compound; system; theory; remark; principal ¹¹⁹Sn hyperfine value (smallest in size) [MHz]; principal ¹¹⁹Sn hyperfine value (middle in size) [MHz]; principal ¹¹⁹Sn hyperfine value (largest in size) [MHz]
tetragonal rutile SnO2; Fe atom occupying a Sn lattice site, charge -1, spin 5/2, about D2h symmetry, nucleus: Sn with 6 O at 2.03 to 2.08 Å, 3.69 Å from the atom with the most spin, mean of 8 alike; hybrid DFT (HSE06); the isotropic part lacks core polarization; -9.83; -10.3; -13.7